| compound | symmetry | method | G [GPa] | Young's modulus E [GPa] |
|---|---|---|---|---|
| beta-Ti2Se | - | r2SCAN | 75 | 191 |
| MnP-type ZrTe | - | r2SCAN | 49 | 125 |
| PdGa5 | I4/mcm | PBEsol | 40 | 105 |
| La3RhBi | Pnma | r2SCAN+rVV10 | 24 | 62 |
| cryolite-type Na3NiF6 | - | r2SCAN | 27 | 69 |
| Sc3RuSi3 | Pnma | r2SCAN | 77 | 193 |
| ZrSe5 | Cmcm | r2SCAN+rVV10 | 14 | 36 |
| ScPtP | Pnma | r2SCAN | 69 | 179 |
| Li7O2Br2Cl | I4/mmm | r2SCAN | 28 | 68 |
| Y7Ru2Te2 | Imm2 | r2SCAN | 33 | 86 |
| Lu7Ru2Te2 | Imm2 | r2SCAN | 36 | 92 |
| AgBiI4 | Imma | r2SCAN | 5 | 13 |